At the GGA-PBEsol level, the magnesium manganese fluoride MgMnF4 (#15) shows a CBM effective mass of 0.50 m_e.